- CHCHCCO on Ir(100): rev-vdW-DF2 (remark: this method missed its lab check) ΔEf (vs. CH4(g), H2O(g), H2(g)) 3.73 eV
- AlH on the Al-terminated (100) surface of NiAl: optB88-vdW//rev-vdW-DF2 (remark: the same calculation in rev-vdW-DF2 missed its lab check) energy of formation from Al(s) and H2(g) -0.89 eV